DFT results

amorphous HfO2 with 6.7 F per nm², surface Hf atom (bonded to 3 O and 4 F, and to N of the adsorbate; 2.6 Å below the adsorbate-free surface's top heavy atom) beside intact adsorbed SiMe2(NMe2)2, coverage 0.84 per nm² | r2SCAN on r2SCAN+rVV10 geometries (remark: one small patch, and a learned potential made the glass; the surface is metastable, as it has a lower form) | Bader charge of Hf (ground state): 2.70 e | Bader charge of Hf (with the core hole, counting its charge): 2.85 e